Simulation summary

bare Cu(111), surface Cu atom (bonded to 9 Cu, and to P of the adsorbate; level with the adsorbate-free surface's top heavy atom) beside reacted POCl3 (split into Cl2OP (on Cu) and Cl (on Cu)), coverage 1.14 per nm²
functional: r2SCAN ΔSCF on r2SCAN+rVV10 geometries
remark: its lab check passed, but had no case like this; other products may be lower
Cu 2p3/2 binding energy (referenced to the Fermi level, calibrated to one measured line): 933.18 eV
Cu 2p3/2 relative binding energy (substrate line set to zero): 0.38 eV
initial-state contribution to the substrate-referenced copper 2p3/2 binding-energy shift: 0.49 eV
Cu 2p3/2 core-level shift from the substrate line (final-state part only): -0.11 eV